The (110) surface of CuIrO4 [Cmmm] (ending in half a plane of Cu over O) was studied in r2SCAN meta-GGA, where its outer atoms move out from slab middle (Cu) equals -0.47 Å.
Within r2SCAN with HSE06 band edges, interstitial H in Mg3TeO6 [R3] (in the growth that favours it most) is found to have a formation energy with Fermi level in mid gap of 0.45 eV.
In on Ca's site in Ca3In2Si3O12 [Ia-3d] was studied in HSE06 hybrid DFT (remark: further charges may be stable), where its transition level above valence band (+1/-1) equals 4.34 eV and its transition level below conduction band (+1/-1) equals 1.33 eV.
Within r2SCAN+U, the (110) surface of johannsenite (CaMnO6Si2) (O termination above Mn, from the bulk band edges) is found to have an electron affinity of 2.22 eV.